DFT results

When H2KO3PS (Cm) ((100) in-plane biaxial strain of +2%) is calculated with PBEsol, the E_strain is 0.955 meV/atom and the mean in-plane stress σ∥ (positive = tensile) is 0.713 GPa. When a 2D form of GeSe (biaxial in-plane strain ε = +1.5%) is calculated with PBEsol, the E_strain is 3.792 meV/atom and the mean in-plane 2D stress (positive = tensile) is 0.941 N/m.